single Br atom on free-standing graphene with a divacancy whose 4 edge carbons are substituted by O, where it comes down on the surface
functional: r2SCAN+rVV10
remark: within the noise
highest harmonic wavenumber of the guest with the sheet frozen: 94 cm⁻¹
harmonic wavenumber ν̃ of the 2nd highest guest mode (rigid membrane): 52 cm⁻¹
harmonic vib. freq. of the guest (3rd highest, fixed host): 47 cm⁻¹